| Crystal | Case | Functional | Remark | Core-level C 1s binding-energy shift (relative to C bonded to N and 2 C in gaseous benzotriazole, 1.36, 1.39 and 1.41 Å from its heavy neighbours) [eV] | Initial-state part of the C 1s shift (relative to C bonded to N and 2 C in gaseous benzotriazole, 1.36, 1.39 and 1.41 Å from its heavy neighbours) [eV] | Final-state (screening) part of the C 1s shift (relative to C bonded to N and 2 C in gaseous benzotriazole, 1.36, 1.39 and 1.41 Å from its heavy neighbours) [eV] |
|---|---|---|---|---|---|---|
| α-cristobalite SiO2(101) with 2.4 OSiMe3 and 2.4 OH per nm² | C atom (in a molecule with no bond to the surface; bonded to N and 2 C; C-N 1.35 Å, C-C 1.40 to 1.41 Å) of intact adsorbed benzotriazole, coverage 0.61 per nm² | r2SCAN ΔSCF on r2SCAN+rVV10 geometries | not checked against measurements; one of several forms of this termination | -0.80 | 0.03 | -0.83 |